We ran r2SCAN+rVV10 on the reaction O-H* + AlMe2(OiPr) → O-AlMe(OiPr)* + CH4 (first ligand exchange) on hydroxylated monoclinic HfO2(-111), with 2.3 terminal OH, 2.3 bridging OH and 2.3 H2O per nm² (1.31 nm² cell) and found that its Al-O internuclear distance across the new bond in the optimized product structure is 1.74 Å.